Computed values

Task: estimate the vdW-DF2 result for a (100) surface slab of MnAlGe (manganese aluminum germanide) (about 10 Å thick, with sodium in place of the outermost manganese).
Answer: net moment 0.5 μB/atom

Q: What does revPBE give for α-VSr₂O₄ (0 0 1) (film thickness 6.4 Å)?
A: The net moment is 0.1 μB/atom.

Task: estimate the DFT (PBE) result for Co₆FePt in Fm3̄m.
Answer: net moment 1.6 μB/atom

Task: estimate the r2SCAN+rVV10 result for Fe₂ThCSi (1 0 0) in Cmcm (film thickness 7.7 Å).
Answer: net moment 0.4 μB/atom

Q: What does r2SCAN+rVV10 give for a (0 0 1) slab of CrTe (chromium monotelluride) in Fm3̄m (film thickness 14.3 Å)?
A: The net moment is 2.0 μB/atom.

Task: estimate the r2SCAN meta-GGA result for W₂VTiO₁₀ in Pmm2.
Answer: net moment 0.0 μB/atom

Q: What does PW91 give for NiPdFeMn (1 1 0) in P4mm (film thickness 7.6 Å)?
A: The net moment is 2.0 μB/atom.

Q: What does PBE+U give for VTiO₄ (1 0 0) in Pmn2₁ (film thickness 5.6 Å)?
A: The net moment is 0.2 μB/atom.

Q: What does DFT-LDA give for ZnMn (1 1 0) in Pm3̄m (film thickness 8.3 Å)?
A: The net moment is 1.5 μB/atom.

Task: estimate the r2SCAN+rVV10 result for a (111) surface slab of GaFe₃ (about 8 Å thick, with nickel in place of the outermost iron).
Answer: net moment 1.2 μB/atom

Task: estimate the r2SCAN meta-GGA result for L12 Ni₃Pt (1 1 1) (film thickness 6.3 Å) (remark: doubtful).
Answer: net moment 0.8 μB/atom

Q: What does DFT (PBE) give for Fe3Co5 in Amm2?
A: The net moment is 1.9 μB/atom.